Calculated properties

Task: estimate the r2SCAN-L result for Pt3Ru2Cr in Amm2, orthorhombic (remark: doubtful: it includes the strain energy of another functional's geometry).
Answer: energy of mixing ΔE_mix (reference states: CrRu5 and CrPt5, both in space group P-62m) 34.82 meV per atom